{"formula": "TaW4Ir5", "sg": "P4/mmm", "case": "(110) surface, 7.8 Å film", "xc": "optB88-vdW", "calculated band gap [eV]": 0.0}
{"formula": "Fe2PdAl2B2", "sg": "Cmmm, #65", "case": "(100) surface plane, 4.3 Å thin film", "xc": "r²SCAN", "calculated band gap [eV]": 0.0}